First-principles data

Within r²SCAN on HSE06 geometries, a nearest-neighbor F_O–C_O pair in α-Al2O3 (charge +1, spin 1, about C1 symmetry, nucleus: O with 4 Al at 1.84 to 2.01 Å, 2.73 Å from the atom with the most spin) (remark: the ground state is unsure) is found to have a quadrupole coupling eQVzz/h of ¹⁷O of 2.28 MHz and a net spin on the atom (in its Voronoi cell) of 0.046 electrons.
Within r²SCAN on HSE06 geometries, Ta_Hf in hafnium zirconium oxide (HfZrO4) (Pc, #7) (polar orthorhombic phase, Hf and Zr in alternate (001) planes, charge 0, spin 1/2, about C1 symmetry, nucleus: O with 1 Hf at 2.12 Å, 2 Zr at 2.15 to 2.24 Å and 1 Ta at 2.23 Å, 2.23 Å from the atom with the most spin) is found to have a quadrupole coupling eQVzz/h of ¹⁷O of 0.74 MHz and a net spin on the atom (in its Voronoi cell) of 0.033 electrons.
Within DFT-HSE06, Sc on Hf's site next to Ta on Hf's site in monoclinic HfO2 (P21/c) (charge -1, spin 1/2, about C1 symmetry, nucleus: O with 3 Hf at 2.13 to 2.25 Å and 1 Ta at 2.18 Å, 2.18 Å from the atom with the most spin) (remark: the sign means little, as η is near 1) is found to have a quadrupole coupling eQVzz/h of ¹⁷O of 1.08 MHz and a field-gradient asymmetry η of 0.99.